| compound | case | method | remark | ΔE_ads (negative means binding) [eV] |
|---|---|---|---|---|
| Y(EtCp)3 adsorbed on hydroxylated α-Al2O3(0001), with 15.3 bridging OH per nm² | coverage 0.73 per nm², intact | ωB97M-V//r2SCAN+rVV10 | not checked against measurements | -1.23 |